Simulation summary

crystal & case & method & remark & Ir 4f7/2 core-level binding energy relative to EF (calibrated against one experimental peak) [eV] & Ir 4f7/2 binding energy shift relative to the substrate peak [eV] \\
\hline
clean Ir(111) surface & surface Ir atom (bonded to 9 Ir, and to Cl and Hf of the adsorbate; 0.1 Å above the adsorbate-free surface's top heavy atom) beside intact adsorbed HfCl4, at a coverage of 0.98/nm² & RPBE ΔSCF on r²SCAN+rVV10 geometries & its lab check passed, but had no case like this & 60.51 & -0.29 \\